Computed values

Crystal & Space group & Functional & ΔH_f [eV atom⁻¹] \\
\hline
Sr₃Sc₂O₅Te & P4/mmm & SevenNet-l3i5 (machine-learned potential) & -2.93 \\
Ag5Si3 & C2/m & HSE06 & 0.28 \\